formula	space group	system	functional	remark	result
rutile (titanium dioxide)	-	Cr substituting for Ti (Cr_Ti), charge 0, spin 1, about C2 symmetry, nucleus: Ti with 6 O at 1.92 to 2.05 Å, 3.52 Å from the atom with the most spin, mean of 4 alike	DD-PBE0 on HSE06 geometries	not checked against measurements	quadrupole coupling constant eQV_zz/h for titanium-47 -18.5 MHz
monoclinic hafnium oxide	P21/c, #14	Sn-Ti pair (Sn_Hf–Ti_Hf), charge +1, spin 1/2, about C1 symmetry, nucleus: Ti with 7 O at 1.89 to 2.24 Å, part of the defect, 2.06 Å from the atom with the most spin	HSE	not checked against measurements	quadrupole coupling constant eQV_zz/h for titanium-47 10.2 MHz; EFG asymmetry parameter η 0.34